DFT results

Ca2HfVSb4 (P2/m, No. 10)
functional: r²SCAN
⟨dNN⟩ (V site, 6-fold coordination): 2.826 Å

W2VS3Se3 (Cm, No. 8)
functional: r2SCAN+D3(BJ)
⟨dNN⟩ (V site, 6-fold coordination): 2.377 Å

V3S3SeTe2 (Cm, No. 8)
functional: r2SCAN+D3(BJ)
⟨dNN⟩ (V site, 6-fold coordination): 2.494 Å

V3S2Se3Te (Cm)
functional: r2SCAN+D3(BJ)
⟨dNN⟩ (V site, 6-fold coordination): 2.480 Å